Computed values

| compound | system | functional | Wiberg bond order from Co to the ligand's amine N | Wiberg bond order from Co to water |
|---|---|---|---|---|
| aqueous [Co(C2H8N2)2(H2O)2]²⁺ | octahedral, quartet, ligand bound by 4 amine N; ligand, in any protonation state: ethylenediamine | ωB97M-V/SMD//B3LYP-D4 with no outer waters | 0.20 | 0.13 |